We ran DFT-PBEsol on IrCo3Si8 (space group Cmmm) and found that its energy of formation is -0.56 eV/atom.